- a free-standing (101) film of 6 cation layers cut from tetragonal (P42/nmc) ZrO2, indexed on a 3.6 × 3.6 × 5.2 Å cell, with 2 H2O taken up on each face, doped with 1 Ge for Zr per 45 Å² cell, dopants in the middle layers: PBEsol on r²SCAN+rVV10 geometries (remark: not checked against measurements) solution energy (rutile GeO2 consumed, monoclinic ZrO2 formed) 0.277 eV per Ge